DFT results

Formula, Space group, System, Functional, Remark, Result
RbK3Na2As2, P3m1, "-3% uniaxial strain along [11-20], other dimensions held", PBEsol, without LO-TO splitting, highest Γ-point phonon frequency 178 1/cm
Ba2MgB2O6, R-3m, -, PBEsol, -, formation energy from the elements -2.8 eV per atom
B3N2P, I-4m2, pressure: 6 GPa, PBEsol, -, V/N 7 A^3/atom
ordered ZnS0.25Se0.75, I-42m, -, sX-LDA, -, calculated lowest direct bandgap 2.454 eV